Formula; Space group; System; Method; Remark; Result
zinc-blende Ge0.5Si0.5; No. 216; substitutional K impurity at the Ge site; DFT-HSE06; not converged with the cell's size; emission FWHM at 300 K for hole capture in charge state -1 0.19 eV
magnesium aluminum oxide spinel; No. 227; substitutional Mn impurity at the Mg site; DFT-HSE06; this method missed its lab check on levels; PL FWHM (300 K, electron capture, initial charge +1) 0.88 eV